Simulation summary

La2MnPd3P4 (P-4m2, #115) by r2SCAN+SOC (remark: not the ground state) -> magnetic moment 0.4 μB per atom
Hf3RhMn2Al3 (P-62m, #189) by rev-vdW-DF2 -> magnetic moment 0.3 μB per atom